First-principles data

[SCAN] SrCaAuN in Cmcm: calculated E_g = 0.00 eV
[HSE] Ca2Sn2TeSeO12 in C2: calculated E_g = 4.28 eV
[HSE] CoNiCu2 in P-6m2: calculated E_g = 0.00 eV
[HSE] La2Ru2Ir2AsP3 in C2: calculated E_g = 0.00 eV
[HSE] GaAl3BAs5 in Imm2, (100) surface, 3.9 Å film: calculated E_g = 2.09 eV
[HSE] LaZrCu in Cmcm, (001)-oriented surface, 7.4 Å thick film: calculated E_g = 0.00 eV
[GGA-PBEsol] ScGa2AlO6 in C2/c, (001)-oriented surface, 5.2 Å thick film: calculated E_g = 2.68 eV
[optPBE-vdW] ZrTa3Si4C8 in P1: calculated E_g = 0.00 eV
[rVV10] SnGe2 in Cmcm, (001)-oriented surface, film thickness: 10.3 Å, termination: H: calculated E_g = 0.00 eV
[r²SCAN] LaCoNiAs2 in I-4m2, (100)-oriented surface, 6.1 Å thick film: calculated E_g = 0.00 eV
[MS-PBEl] CoPt3 in P4/mmm, (110) surface, 7.7 Å film: calculated E_g = 0.00 eV
[HSE] ordered Zn0.5Cd0.5Sn3Te4 in I4/mmm: calculated E_g = 0.00 eV